Simulation summary

Si2C3 (space group R3m), at 3 GPa by DFT (PBEsol) -> length of lattice vector a 2.791 angstrom, length of lattice vector c 40.88 angstrom, ρ 3.331 g/cm3, mean nearest-neighbor separation 1.730 angstrom, smallest first-neighbour distance of silicon 1.765 angstrom, maximum first-shell bond length around silicon 1.947 angstrom
RuFeTe4 (space group P2/m), +1% uniaxial strain along [010] by DFT (LDA) -> length of lattice vector a 5.177 angstrom, lattice parameter b 3.934 angstrom, length of lattice vector c 6.230 angstrom, ρ 8.735 g/cm3, mean nearest-neighbor separation 2.527 angstrom, smallest first-neighbour distance of iron 2.495 angstrom
LaYBr3Cl3 (space group P-6), +2.25% biaxial strain in the (0001) plane by DFT (PBE) -> length of lattice vector a 8.032 angstrom, length of lattice vector c 4.119 angstrom, ρ 4.141 g/cm3, mean nearest-neighbor separation 2.917 angstrom, smallest first-neighbour distance of lanthanum 3.028 angstrom, maximum first-shell bond length around lanthanum 3.209 angstrom
tetragonal ordered CoSi$_{0.5}$Ge$_{0.5}$ (space group No. 123), -1% [110] uniaxial strain by DFT (PBEsol) -> length of lattice vector a 3.953 angstrom, length of lattice vector c 2.892 angstrom, ρ 8.029 g/cm3, mean nearest-neighbor separation 2.449 angstrom, smallest first-neighbour distance of cobalt 2.449 angstrom, maximum first-shell bond length around cobalt 2.449 angstrom
rhombohedral Mg$_4$Zn$_3$O$_7$ (space group No. 166) by DFT (r2SCAN) -> length of lattice vector a 2.992 angstrom, length of lattice vector c 51.34 angstrom, ρ 5.075 g/cm3, mean nearest-neighbor separation 2.111 angstrom, smallest first-neighbour distance of zinc 2.129 angstrom, maximum first-shell bond length around zinc 2.139 angstrom
Nb4CN3 (space group Cmmm) by DFT (PBE) -> length of lattice vector a 6.283 angstrom, lattice parameter b 8.886 angstrom, length of lattice vector c 3.147 angstrom, ρ 8.046 g/cm3, mean nearest-neighbor separation 2.191 angstrom
orthorhombic Nb$_2$CN (space group No. 74) by DFT (r2SCAN) -> length of lattice vector a 6.305 angstrom, lattice parameter b 8.912 angstrom, length of lattice vector c 6.289 angstrom, ρ 7.963 g/cm3, mean nearest-neighbor separation 2.187 angstrom
SrAl6HfO12 (space group C2), +1.5% biaxial strain in the (001) plane by DFT (PBE) -> length of lattice vector a 10.52 angstrom, lattice parameter b 9.269 angstrom, length of lattice vector c 5.892 angstrom, ρ 3.943 g/cm3, mean nearest-neighbor separation 1.813 angstrom, smallest first-neighbour distance of oxygen 1.706 angstrom
monoclinic In$_5$N$_2$As$_3$ (space group No. 5), (001) biaxial strain, ε = -1.5% by DFT (PBEsol) -> length of lattice vector a 12.19 angstrom, lattice parameter b 5.560 angstrom, length of lattice vector c 8.761 angstrom, ρ 6.289 g/cm3, mean nearest-neighbor separation 2.306 angstrom, smallest first-neighbour distance of arsenic 2.596 angstrom
rhombohedral GeBiSbSe$_4$ (space group No. 160), (0001) biaxial strain, ε = +1.5% by DFT (LDA) -> length of lattice vector a 3.893 angstrom, length of lattice vector c 38.05 angstrom, ρ 7.175 g/cm3, mean nearest-neighbor separation 2.760 angstrom, smallest first-neighbour distance of selenium 2.662 angstrom, maximum first-shell bond length around selenium 3.000 angstrom
A15 V3Ga (space group Pm-3n), at 4 GPa by DFT (PBEsol) -> length of lattice vector a 4.690 angstrom, ρ 7.164 g/cm3, mean nearest-neighbor separation 2.414 angstrom, smallest first-neighbour distance of gallium 2.622 angstrom, maximum first-shell bond length around gallium 2.622 angstrom, volume change -2.042 %; vs experiment: V3Ga (A15, Pm-3n) at ambient pressure: a = 4.816 Å; V3Ga (Pm-3n) at ambient pressure: density = 6.64 g/cm³ (x-ray lattice parameters)
rhombohedral TaMoCSi (space group No. 160), (0001) biaxial strain, ε = -0.8% by DFT (r2SCAN) -> length of lattice vector a 3.081 angstrom, length of lattice vector c 19.66 angstrom, ρ 9.771 g/cm3, mean nearest-neighbor separation 2.273 angstrom, smallest first-neighbour distance of molybdenum 2.101 angstrom, maximum first-shell bond length around molybdenum 2.101 angstrom